Computed values

## Sr2PdAu3Ge4 (space group P-4m2)
DFT-r2SCAN results
reflectivity for light of wavelength 450 nm: 41 %
reflectivity for light of wavelength 550 nm: 53 %
reflectivity for light of wavelength 633 nm: 63 %
reflectivity for light of wavelength 650 nm: 65 %

## Zr3NiBi (space group P21/m, No. 11)
DFT-r2SCAN results
reflectivity for light of wavelength 450 nm: 45 %
reflectivity for light of wavelength 550 nm: 47 %
reflectivity for light of wavelength 633 nm: 48 %
reflectivity for light of wavelength 650 nm: 48 %